GaSrZn₃ (space group I4mm, no. 107), neutral interstitial O, pure-element reservoirs, 25-atom supercell by MACE-MPA-0 (machine-learned potential) → formation enthalpy -3.14 eV